DFT results

Q: What does r2SCAN give for Co3AlNi4 in P2/m (with the lattice vectors of Co3CuNi4)?
A: The net spin moment is 0.90 μB per atom.

Task: estimate the r2SCAN+rVV10 result for Mn2Co3NiAu2N in Fmm2 ((001) plane strained biaxially by -0.75%).
Answer: net spin moment 1.42 μB per atom

Q: What does rSCAN give for LuFeNS in P4/mmm (remark: not the ground state)?
A: The net spin moment is 0.98 μB per atom.

Task: estimate the HSE06 result for CaCoS2O8 in C2/m (+1% uniaxial deformation along [100]).
Answer: net spin moment 0.25 μB per atom

Q: What does r2SCAN+SOC give for TiCoCuIr in F-43m (remark: doubtful)?
A: The net spin moment is 0.34 μB per atom.

Q: What does PBEsol give for FeNi9Cu2 in P4/mmm (-1.2% uniaxial deformation along [001])?
A: The net spin moment is 0.61 μB per atom.

Task: estimate the BEEF-vdW result for Fe5Pt4Ni in P4/mmm (-0.75% uniaxial deformation along [001]).
Answer: net spin moment 1.62 μB per atom

Q: What does r2SCAN give for MnCoZn6 in Fm-3m?
A: The net spin moment is 0.54 μB per atom.